Mg3Y3AgZn2(10-10) surface (space group P-62m), slab thickness = 19.4 Å
functional: DFT (LDA)
remark: doubtful: it includes the strain energy of another functional's geometry
surface energy γ: 1.57 J m⁻²

Zn2PBr (space group P-4m2), neutral Br vacancy, 32-atom cell, from the pure elements
functional: MACE-MPA-0 (machine-learned potential)
ΔE_f: 2.50 eV

NbPt7 (space group C2/m), H_{i}^0, 32-atom cell, Pt-rich growth conditions
functional: hybrid DFT (HSE06)
remark: doubtful: it includes the strain energy of another functional's geometry
ΔE_f: 0.43 eV

BaCu2P4(010) surface (space group Fddd), slab thickness = 5.0 Å
functional: hybrid DFT (HSE06)
remark: doubtful: it includes the strain energy of another functional's geometry
surface energy γ: 0.65 J m⁻²

HfMoCr4 (space group F-43m), V_{Hf}^0, 24 atoms per supercell
functional: DFT (PBEsol)
electronic density of states near the Fermi level (within about 0.4 eV): 0.844 states/eV per atom

TiTa2W2Mo4(100) surface (space group C2/m), slab thickness = 19.2 Å
functional: DFT (r2SCAN)
surface energy γ: 3.31 J m⁻²

CoGa2(001) surface (space group Cmcm), slab thickness = 12.1 Å
functional: hybrid DFT (HSE06)
calculated band gap E_g: 0.00 eV

TiAu8 (space group I4/mmm), Cu_{Au} (next to 11 Au and 1 Ti), sublattice concentration 1/24
functional: DFT (LDA)
electronic density of states near the Fermi level (within about 0.4 eV): 0.682 states/eV per atom

TaRuCu2 (space group I4/mmm), Co substituting for Ru, 1 in 9
functional: hybrid DFT (HSE06)
electronic density of states near the Fermi level (within about 0.4 eV): 0.284 states/eV per atom

Zn3Ga5 (space group R-3m), Cd_{Zn}, sublattice concentration 1/12
functional: AM05
electronic density of states near the Fermi level (within about 0.4 eV): 0.374 states/eV per atom

corundum-type In2O3 (space group R-3c), Cu_{In}, sublattice concentration 1/12
functional: DFT (PBEsol)
substitutional energy: 3.83 eV

Pb7Se3Te4 (space group Cm), Te_{Pb}^0 (site 7 of 7), 42-site supercell, all Δμ = 0 relative to the elemental phases
functional: hybrid DFT (HSE06)
remark: doubtful: it includes the strain energy of another functional's geometry
ΔE_f: 2.28 eV